When a neutral vacant Ga site (Va_Ga) in Mg6CuGa2 (space group P-62m) (supercell size: 27 atoms) is calculated with mBEEF, the DOS near E_F (about ±0.4 eV) is 0.356 states/eV per atom.